{"compound": "clean W(110)", "system": "reaction [C2H3O2]* + MoOCl4 → Cl* + [C2H3O2]MoOCl3* at a full inhibitor layer of acetic acid (bound by AcOH → C2H3O2* + ½ H2; 7.4 per nm²), 1.48 nm² cell, gas at 10 Pa", "method": "transition-state theory on r2SCAN+rVV10", "remark": "not checked against measurements; each molecule is taken to wait as the bound ion; from a constrained structure, not a true saddle; its electronic state is in doubt; the adsorbed precursor is ionized, so this holds only at about one per cell; the final products' energy is unknown; with estimated vibrations", "log10 of net reaction events per site per second at 250 °C, disregarding competing reactions": -28.7, "log10 of net reaction events per site per second at 400 °C, disregarding competing reactions": -19.7, "log10 of net reaction events per site per second at 550 °C, disregarding competing reactions": -14.1}
{"compound": "InGaZnO₄ (amorphous, quench rate = 3 K/ps)", "system": "O atom (bonded to 3 In and 1 Ga at 1.86 to 2.31 Å), defect-free, quenched sample 1", "method": "HSE06 on r2SCAN geometries", "remark": "such values missed their lab check; a learned potential made the glass", "nuclear quadrupole coupling constant C_Q of ¹⁷O [MHz]": -1.97}